First-principles data

[DFT-PBEsol] CoCuAl2 (space group P4/mmm) (remark: without LO-TO splitting): top zone-centre optical mode = 362 cm-1
[DFT-HSE06] Ti4CuAg (space group P4/mmm, No. 123): theoretical energy band gap = 0.00 eV
[DFT-HSE06] Ca4Pd4ZnAg (space group C2/m): volume = 22.0 A^3/atom
[DFT (LDA)] BaCdPt2O6 (space group Amm2, No. 38): theoretical minimum vertical band gap = 0.846 eV
[DFT-PBEsol] Pd2AgZn (space group Fm-3m, No. 225): λ_e-ph = 0.109, electron mean free path λ (300 K) = 53.84 nm
[HSE06+D3] orthorhombic diantimony triselenide, +2% [001] uniaxial strain, lateral dimensions fixed: theoretical energy band gap = 1.51 eV [expt.: unstrained Sb2Se3 (Pnma): band gap = 1.16 eV (indirect, optical absorption threshold)]
[DFT-r2SCAN] GaAl3N3As (space group Pm, No. 6), +1.6% [100] uniaxial strain: density of states N(E) averaged over approximately E_F ± 0.2 eV = 0.049 states/eV per atom, E(ε) − E(0) = 2.647 meV/atom, uniaxial stress σ (positive in tension) = 4.048 GPa
[DFT-HSE06] AgAlSe2O8 (space group C2/m, No. 12): theoretical minimum vertical band gap = 3.944 eV